Calculated properties

NF₃ (nitrogen(III) fluoride) in No. 198, (100)-oriented surface | r2SCAN+rVV10 | surface energy: 0.06 J/m²
W₂OsN in No. 194, (101̄0)-oriented surface | DFT (r2SCAN) | surface energy: 2.97 J/m²
WRe in No. 129, (101)-oriented surface | DFT (r2SCAN) | surface energy: 3.65 J/m²
ZrCuPS in No. 156, (112̄0)-oriented surface | DFT (r2SCAN) | surface energy: 1.03 J/m²
Rb₂KAg₉Au₆ in No. 62, (100)-oriented surface, different surface termination | DFT (r2SCAN) | surface energy: 0.57 J/m²
LuYO₃ in No. 194, (101̄2)-oriented surface | DFT (r2SCAN) | surface energy: 1.38 J/m²
SiO₂ (silicon dioxide) in No. 9, (110)-oriented surface | DFT (PBEsol) | surface energy: 1.22 J/m²; vs measured: SiO2 (amorphous): mean surface energy 0.27 J/m² (surface enthalpy)
MgInSbSe in No. 31, (100)-oriented surface | r2SCAN+rVV10 | surface energy: 0.58 J/m²
L10 CoNi, (101)-oriented surface | DFT (r2SCAN) | surface energy: 2.28 J/m²
rutile stannic oxide in No. 136, (100)-oriented surface | r2SCAN+rVV10 | surface energy: 1.70 J/m²
ordered Rb₂Te₁.₅S₁.₅ in No. 1, (100)-oriented surface | r2SCAN+rVV10 | surface energy: 0.29 J/m²
MgBe2V2O8 in P-3, (0001) surface | DFT (r2SCAN) | surface energy: 0.71 J/m²
Sr₂Ir₃O₈ in No. 12, (311̄)-oriented surface | DFT (r2SCAN) | surface energy: 1.07 J/m²
ordered Sb₂Se₂.₅S₀.₅ in No. 4, (101)-oriented surface | r2SCAN+rVV10 | surface energy: 0.36 J/m²
ErMgHg₂ in No. 225, (110)-oriented surface | DFT (LDA) | surface energy: 1.14 J/m²
Li₂Sr₃Ge₃ in No. 63, (131)-oriented surface | r2SCAN+rVV10 | surface energy: 0.79 J/m²
Ca3LaHfTaO9 in P21/c, (11-3) surface | DFT (r2SCAN) | surface energy: 1.26 J/m²
GaP (gallium(III) phosphide) in No. 136, (100)-oriented surface | DFT (r2SCAN) | surface energy: 0.58 J/m²; vs measured: GaP (F-43m): surface energy 2.6 J/m² (single crystal, (100) face, indentation bend fracture)
K₂PrSbS₄ in No. 8, (112̄)-oriented surface | r2SCAN+rVV10 (remark: perhaps lowered by a distortion) | surface energy: 0.38 J/m²
HgSnAs2 in I-42d, (101) surface | DFT (r2SCAN) | surface energy: 0.39 J/m²
NaThSb₂ in No. 57, (010)-oriented surface | r2SCAN+rVV10 | surface energy: 0.58 J/m²
Zn5Be3Te8 in P-4, (001) surface | DFT (r2SCAN) | surface energy: 0.53 J/m²
Ta₂H₃ in No. 167, (101̄1)-oriented surface | DFT (r2SCAN) | surface energy: 0.62 J/m²
MgPdO₃ in No. 12, (001)-oriented surface | r2SCAN+rVV10 | surface energy: 1.18 J/m²